Computed values

[PBEsol] Nb₁₀PbSi (C2/m, no. 12): formation energy = -0.04 eV per atom
[PBEsol] InAlBSb3 (Cm): density of states within about 0.2 eV of the Fermi level = 0.045 states/eV per atom, shear modulus (Hill average) = 32.65 GPa, Young's modulus (Hill average) = 82.82 GPa, Poisson's ratio (Hill average) = 0.268, Vickers hardness (empirical estimate) = 4.931 GPa, longitudinal speed of sound in a polycrystal = 4.360 km/s